DFT results

When ZrAgPdSn (space group F-43m) is calculated with rVV10, the density of states within about 0.4 eV of the Fermi energy is 0.425 states/eV per atom.

When a neutral Te vacancy (site 3 of 6) in HfZrPtTe6 (space group P3m1) (36-atom cell) is calculated with rev-vdW-DF2 (remark: doubtful: the average over energy may be far from the value at the Fermi level itself, and can even change the other way), the density of states within about 0.4 eV of the Fermi energy is 0.378 states/eV per atom.